When a Zn atom (bonded to 3 O; to 4 O without the defect; 2.49 Å from the defect) at an O vacancy holding one H (charge +1; as H on metal; the missing O was bonded to 5 Zn; nearest metals Zn at 1.9 Å, Zn at 2.0 Å, Zn at 2.1 Å, Zn at 2.4 Å and Zn at 2.5 Å) in amorphous indium zinc oxide with an atomic In:Zn ratio of 1:2 is calculated with LAK on r²SCAN geometries (remark: such values missed their lab check; a learned potential made the glass), the ⁶⁷Zn quadrupole coupling constant (C_Q) is 54.8 MHz.

When a Zn atom (bonded to 4 O; 2.51 Å from the defect) at interstitial H (charge -1; as a hydroxyl; nearest metals Zn at 2.4 Å, Zn at 2.5 Å, Zn at 2.5 Å, Ga at 2.5 Å and Zn at 2.9 Å) in amorphous In-Ga-Zn-O (In:Ga:Zn = 1:1:2) is calculated with HSE06 on r²SCAN geometries (remark: such values missed their lab check; a learned potential made the glass; it may ionize in a larger cell; metals trap two of the electrons, and in HSE06 such forms are almost never as stable as charge +1), the ⁶⁷Zn quadrupole coupling constant (C_Q) is 25.8 MHz.

We ran HSE06 on r²SCAN geometries on a Zn atom (bonded to 4 O; 3.77 Å from the defect) at interstitial H (charge -1; as H on metal; nearest metals Zn at 1.6 Å, Zn at 1.8 Å, Zn at 3.0 Å, Zn at 3.0 Å and Zn at 3.2 Å) in amorphous gallium zinc oxide with an atomic Ga:Zn ratio of 1:5 (remark: such values missed their lab check; a learned potential made the glass; usually not the lowest form at this charge) and found that its ⁶⁷Zn quadrupole coupling constant (C_Q) is -17.4 MHz.

When a Zn atom (neighbours O at 2.01, 2.03 and 2.07 Å; H at 1.73 Å; nearest metal Zn at 3.06 Å; 1.73 Å from the defect) at an O vacancy holding one H (charge -1; as H on metal; the missing O was bonded to 1 In and 2 Zn; nearest metals Zn at 1.7 Å, In at 1.9 Å, Zn at 2.0 Å, Zn at 3.1 Å and Zn at 3.4 Å) in amorphous indium zinc oxide with an atomic In:Zn ratio of 1:1 is calculated with LAK on r²SCAN geometries (remark: such values missed their lab check; a learned potential made the glass; it may ionize in a larger cell; metals trap two of the electrons, and in HSE06 such forms are almost never as stable as charge +1), the ⁶⁷Zn quadrupole coupling constant (C_Q) is 15.4 MHz and the quadrupole asymmetry parameter η is 0.84.

We ran HSE06 on r²SCAN geometries on a Zn atom (bonded to 4 O; 3.48 Å from the defect) at an O vacancy (charge 0; the missing O was bonded to 3 In and 1 Zn; nearest metals Zn at 1.9 Å, In at 1.9 Å, In at 2.1 Å, In at 2.3 Å and Ga at 3.3 Å) in amorphous In-Ga-Zn-O (In:Ga:Zn = 2:1:3) (remark: such values missed their lab check; a learned potential made the glass) and found that its ⁶⁷Zn quadrupole coupling constant (C_Q) is 34.1 MHz.

When a Zn atom (bonded to 4 O at 1.94 to 2.08 Å) in amorphous gallium zinc oxide with an atomic Ga:Zn ratio of 2:1 (defect-free, melt-quenched sample 3) is calculated with LAK on r²SCAN geometries (remark: such values missed their lab check; a learned potential made the glass), the ⁶⁷Zn quadrupole coupling constant (C_Q) is 13.0 MHz.

When a Zn atom (neighbours O at 1.88, 1.97 and 2.10 Å; H at 1.64 Å; nearest metal Zn at 2.64 Å; 1.61 Å from the defect) at an O vacancy holding one H (charge +1; as H on metal; the missing O was bonded to 1 Ga and 3 Zn; nearest metals Zn at 1.6 Å, Ga at 2.3 Å, Zn at 2.5 Å, Ga at 3.0 Å and Zn at 3.2 Å) in amorphous In-Ga-Zn-O (In:Ga:Zn = 1:3:6) is calculated with LAK on r²SCAN geometries (remark: such values missed their lab check; a learned potential made the glass), the ⁶⁷Zn quadrupole coupling constant (C_Q) is 35.2 MHz and the quadrupole asymmetry parameter η is 0.55.

When a Zn atom (bonded to 4 O; to 5 O without the defect; 2.37 Å from the defect) at an O vacancy (charge 0; the missing O was bonded to 2 In, 1 Ga and 1 Zn; nearest metals In at 1.9 Å, Ga at 2.2 Å, Zn at 2.4 Å, In at 2.8 Å and Ga at 3.5 Å) in amorphous In-Ga-Zn oxide (In:Ga:Zn = 2:3:1) is calculated with LAK on r²SCAN geometries (remark: such values missed their lab check; a learned potential made the glass), the ⁶⁷Zn quadrupole coupling constant (C_Q) is 32.6 MHz.

When a Zn atom (bonded to 4 O; 3.71 Å from the defect) at an O vacancy holding one H (charge -1; as H on metal; the missing O was bonded to 3 Ga; nearest metals Ga at 1.9 Å, Ga at 2.0 Å, Ga at 2.5 Å, Ga at 2.9 Å and Zn at 3.0 Å) in amorphous Ga-Zn oxide (Ga:Zn = 5:1) is calculated with r2SCAN (remark: such values missed their lab check; a learned potential made the glass; metals trap two of the electrons; includes a lasting rearrangement of the glass), the ⁶⁷Zn quadrupole coupling constant (C_Q) is 27.3 MHz and the quadrupole asymmetry parameter η is 0.63.

When a Zn atom (bonded to 4 O; 2.85 Å from the defect) at an O vacancy holding one H (charge +1; as H on metal; the missing O was bonded to 2 Ga and 1 Zn; nearest metals Ga at 1.8 Å, Ga at 1.9 Å, Zn at 2.6 Å, Zn at 2.9 Å and Ga at 3.3 Å) in amorphous gallium zinc oxide with an atomic Ga:Zn ratio of 1:1 is calculated with r2SCAN (remark: such values missed their lab check; a learned potential made the glass), the ⁶⁷Zn quadrupole coupling constant (C_Q) is 10.9 MHz and the quadrupole asymmetry parameter η is 0.87.

We ran r²SCAN with semicore states on a Zn atom (bonded to 4 O at 1.96 to 2.03 Å) in amorphous In-Zn oxide (In:Zn = 1:3) (defect-free, quenched sample 7) (remark: such values missed their lab check; a learned potential made the glass) and found that its ⁶⁷Zn quadrupole coupling constant (C_Q) is -17.9 MHz.

When a Zn atom (with a share of the trapped electrons; neighbours O at 1.94, 1.97 and 2.04 Å; nearest metal In at 2.66 Å; 1.74 Å from the defect) at an O vacancy (charge 0; the missing O was bonded to 2 In, 1 Ga and 1 Zn; nearest metals Zn at 1.7 Å, In at 2.1 Å, In at 2.1 Å, Ga at 2.5 Å and In at 3.3 Å) in amorphous In-Ga-Zn-O (In:Ga:Zn = 1:2:1) is calculated with LAK on r²SCAN geometries (remark: such values missed their lab check; a learned potential made the glass; the sign means little, as η is near 1), the ⁶⁷Zn quadrupole coupling constant (C_Q) is -9.4 MHz and the quadrupole asymmetry parameter η is 0.89.